With r²SCAN, we obtain for MnFeAl12(011) (Amm2, no. 38) (outermost layer Al, subsurface Al, 2 Al, 2 Al, Al and Mn) a work function of 4.2 eV.
With r2SCAN+rVV10 with HSE06 band edges, we obtain for N on Te's site in Cu2InGaTe2Se2 (C2) (in the growth that favours it most) a formation energy with Fermi level at valence band top (charge 0) of 2.57 eV and a formation energy with Fermi level at valence band top (charge -1) of 2.60 eV.
Calculations on neutral Vac_O in double perovskite barium lutetium tantalate (in the oxygen-rich limit) with r²SCAN yield a unrelaxed formation energy of 6.98 eV and a change of net moment of 0.0 μB.
With r²SCAN, we obtain for HoHSe(0001) (P-6m2, no. 187) (outermost layer a half-occupied layer of Se, subsurface HoH, from the bulk band edges) (remark: 4f levels left out) an electron affinity of 4.2 eV.
Calculations on LaCu7O12(211) (Im-3, no. 204) (outermost layer O, subsurface LaCu (out of LaCu3), O, O and O and, on the other side, outermost layer O, subsurface 2 Cu (out of LaCu3) and O) with r²SCAN yield a mean surface energy of 1.39 J/m² and a mean tensile surface stress averaged over directions of 0.8 N/m.
With r2SCAN with HSE06 band edges, we obtain for Si on Sb's site in Bi3SbO7 (P-1) (site 1b at 0 0 0.5) (remark: further charges may be stable) a unpaired electrons (charge +1) of 0.00, a unpaired electrons (charge 0) of 1 and a unpaired electrons (charge -1) of 0.00.
With r²SCAN, we obtain for cubic K2Sn2O3(100) (outermost layer a half-occupied layer of K4O2, subsurface O) (remark: The ionisation energy lies outside the usual range, so it may be wrong) a tensile surface stress averaged over directions of -1.0 N/m.
Calculations on Be_B in BABF (P-62c, no. 190) with r2SCAN with HSE06 band edges (remark: further charges may be stable) yield a transition level above valence band (0/-1) of 1.63 eV and a transition level below conduction band (0/-1) of 6.67 eV.
With r²SCAN, we obtain for the (110) surface of SrPd3O4 (Pm-3n) (ending in half a plane of SrO2 over Pd) an outer atoms move out from slab middle (O) of -0.16 Å and an outer atoms move out from slab middle (Sr) of 0.02 Å.
Calculations on beta-gallium(III) selenide(010) (Cc, no. 9) (outermost layer a half-occupied layer of Ga2Se2, subsurface GaSe, from the bulk band edges) with r²SCAN yield an electron affinity of 4.6 eV.
Calculations on the (101) surface of SrAuZn3 (I4mm) (ending in half a plane of Sr over Zn and Au) with r²SCAN yield a work function of 2.9 eV.
With r²SCAN, we obtain for a hole trapped by its own lattice distortion in Cu2HgGeSeS3 (Cm, no. 8) (remark: no self-trapped carrier was found) a trapping energy of 0.00 eV.